Simulation summary

r2SCAN run on FeSi₂₆C₂₇ (space group F4̄3m, No. 216) finished: magnetic moment per atom = 0.1 Bohr magnetons per atom
r2SCAN+rVV10 run on Sc₆Se₂S (space group P3̄1m, No. 162) finished: magnetic moment per atom = 0.0 Bohr magnetons per atom
r2SCAN+rVV10 run on Y₂RhGa (space group P2₁/m, No. 11) finished: magnetic moment per atom = 0.0 Bohr magnetons per atom
r2SCAN run on Ti₂InC (space group P6₃/mmc, No. 194) finished: magnetic moment per atom = 0.0 Bohr magnetons per atom
r2SCAN run on HfNb₂B₄ (space group Immm, No. 71) finished: magnetic moment per atom = 0.0 Bohr magnetons per atom
r2SCAN run on Mo₂Zn₉Ga₃ (space group P3̄m1, No. 164) finished: magnetic moment per atom = 0.0 Bohr magnetons per atom
r2SCAN run on ThNi₂Zn₉ (space group I4₁/amd, No. 141) finished: magnetic moment per atom = 0.0 Bohr magnetons per atom
r2SCAN run on Ti₆Sn₂N (space group P3̄m1, No. 164) (remark: the magnetic order is undecided) finished: magnetic moment per atom = 0.0 Bohr magnetons per atom
HSEsol run on Mg24Zn8Te31Se (space group R3m) finished: magnetic moment per atom = 0.0 Bohr magnetons per atom
r2SCAN+rVV10 run on copper gallium diselenide (space group Pna2₁, No. 33) finished: magnetic moment per atom = 0.0 Bohr magnetons per atom
r2SCAN run on ScHf4N4 (space group I4/m) finished: magnetic moment per atom = 0.0 Bohr magnetons per atom
r2SCAN+U run on MgNiGe2O6 (space group C2/c) finished: magnetic moment per atom = 0.0 Bohr magnetons per atom
r2SCAN run on PrIr₂B₂ (space group Fddd, No. 70) (remark: 4f moments left out) finished: magnetic moment per atom = 0.0 Bohr magnetons per atom
r2SCAN+U+rVV10 run on perovskite gadolinium manganite finished: magnetic moment per atom = 0.6 Bohr magnetons per atom
r2SCAN run on barium zirconate (space group I4/mcm, No. 140) finished: magnetic moment per atom = 0.0 Bohr magnetons per atom
HSE06 run on Ba₃Fe₃SbSi₂O₁₄ (space group P321, No. 150) (remark: the magnetic order is undecided) finished: magnetic moment per atom = 0.2 Bohr magnetons per atom
r2SCANh run on Sn2Te3 (space group R-3m) finished: magnetic moment per atom = 0.0 Bohr magnetons per atom
r2SCAN+U run on CaSn(BO₃)₂ (space group R3̄, No. 148) finished: magnetic moment per atom = 0.0 Bohr magnetons per atom
r2SCAN run on SrAu₂S₂ (space group I4₁/amd, No. 141) finished: magnetic moment per atom = 0.0 Bohr magnetons per atom
r2SCAN run on Sc₃NiAl₃Si₂ (space group P6̄2m, No. 189) finished: magnetic moment per atom = 0.0 Bohr magnetons per atom
r2SCAN run on NASICON-type cesium zirconium phosphate finished: magnetic moment per atom = 0.0 Bohr magnetons per atom
vdW-DF3-opt2 run on tetradymite (Bi₂Te₂S) (space group R3̄m, No. 166) finished: magnetic moment per atom = 0.0 Bohr magnetons per atom
r2SCAN run on In₇OsAs₈S₃₂ (space group C2, No. 5) (remark: the magnetic order is undecided) finished: magnetic moment per atom = 0.0 Bohr magnetons per atom
r2SCAN run on CoBe₃ (space group P4/mmm, No. 123) finished: magnetic moment per atom = 0.0 Bohr magnetons per atom